At the DD-r2SCANH with spin-orbit coupling level, HgAl₂O₄ (space group Pnnm) shows a DD-r²SCANH Eg(min. direct) − Eg(fundamental) of 0.00 eV.

According to DD-r2SCANH with spin-orbit coupling, NaBaAs (space group Pnma) has a DD-r²SCANH Eg(min. direct) − Eg(fundamental) of 0.00 eV.